Computed values

With PBE0-D3(BJ), we obtain for gaseous Ru(acac)2(cod) (acac: acetylacetonato, cod: 1,5-cyclooctadiene) a min. d(Ru-O) (central atom–ligand) of 2.059 Å, a longest Ru–O distance from central atom to ligand of 2.071 Å, a min. d(Ru-C) (central atom–ligand) of 2.165 Å, a longest Ru–C distance from central atom to ligand of 2.169 Å, an intrinsic atomic orbital charge on the central Ru of 1.03 e and a net Bader charge on the Ru center of 1.27 e.